Simulation summary

Q: What does DFT-r2SCAN give for Cs4Ca4SbPAs2 [I4mm]?
A: The formation energy is -1.0 eV per atom.

Q: What does DFT-PBEsol give for Rb₂AuI [R-3m] (remark: doubtful)?
A: The hole mass (harmonic mean over directions) is 4.828 m_e.

Task: estimate the PET-OMat-S (machine-learned potential) result for Al5N2P3 [Imm2].
Answer: shear modulus (Hill average) 56.78 GPa, Young's modulus (Hill average) 145.2 GPa, Poisson's ratio (Hill average) 0.279, Vickers hardness (empirical estimate) 8.573 GPa, longitudinal speed of sound in a polycrystal 8.350 km/s and transverse speed of sound in a polycrystal 4.626 km/s

Task: estimate the DFT-PBEsol result for ordered Hf₀.₅Zr₀.₂₅Ti₀.₂₅O₂ [Cmm2] ((001)-plane biaxial strain: -1.2%) (remark: without LO-TO splitting).
Answer: highest zone-center phonon 809 cm⁻¹

Task: estimate the DFT-r2SCAN result for YNi₂Cu₄ [I4/mmm].
Answer: formation energy -0.1 eV per atom

Task: estimate the PET-MAD-S 1.6 (machine-learned potential) result for Cd4Zn2Se2Te3S [P1].
Answer: bulk modulus 47 GPa

Task: estimate the DFT-r2SCAN result for SrTiPd₂Al [I-4m2] (same cell size and shape as SrScPd₂Al).
Answer: resistivity from phonons at 300 K (in the basal plane) 86.73 μΩ cm, resistivity from phonons at 300 K (along c) 277.3 μΩ cm, electron-phonon coupling constant λ 0.698 and electrons' mean free path at 300 K 1.642 nm

Q: What does BEEF-vdW give for NaAuF₆ [R-3]?
A: The volume is 15 Å³ per atom.

Task: estimate the PET-OMat-S (machine-learned potential) result for CdAs₂ [I4₁22] (-0.75% [110] uniaxial strain).
Answer: energy relative to the unstrained cell 0.203 meV/atom and uniaxial stress, positive in tension -0.330 GPa

Task: estimate the DFT-r2SCAN result for Sr₂MnI₆ [P-31m].
Answer: magnetic moment 0.6 μB per atom

Task: estimate the PET-MAD-S 1.6 (machine-learned potential) result for ordered AgInZrTe₀.₅Se₂.₅ [Pm].
Answer: volume 26 Å³ per atom

Q: What does PET-OMat-S (machine-learned potential) give for Fe₂Pd₃Ni [C2/m]?
A: The bulk modulus is 88 GPa.

Task: estimate the DFT-PBEsol result for WPd₃ [I4/mmm] (+2% [110] uniaxial strain).
Answer: lowest optical phonon at the zone centre (negative if imaginary) 111.5 cm⁻¹

Task: estimate the DFT-HSE06 result for Sr₂Sc₃InO₈ [Cm] ((100)-plane biaxial strain: +2.25%).
Answer: lowest optical phonon at the zone centre (negative if imaginary) 77.12 cm⁻¹

Task: estimate the DFT-PBEsol result for ordered PbHf₀.₅Ti₀.₅O₃ [R3].
Answer: static dielectric constant 21

Q: What does r2SCAN+D3(BJ)-ATM give for Ti₂NbC₂Si [P-6m2]?
A: The density of states within about 0.4 eV of the Fermi level is 0.364 states/eV per atom.